Simulation summary

Within DFT (r2SCAN), hexagonal NbBeB in P-6m2 is found to have a net magnetization of 0.0 μB/atom.